Simulation summary

When Zn7S3Se4 (Imm2) (+1% biaxial strain in the (001) plane) is calculated with GGA-PBEsol, the volume is 21 Å^3/atom. When NbGe2O6 (P-31m) is calculated with GGA-PBEsol, the volume is 10 Å^3/atom.